According to r2SCAN, a neutral zinc monovacancy in chalcopyrite ZnSiSb2 has a change of the net moment by a vacancy of 0.00 μB.
At the r2SCAN+rVV10 level, a neutral bismuth monovacancy in NaBiF6 (sodium hexafluorobismuthate) in R-3 shows a change of the net moment by a vacancy of 1 μB.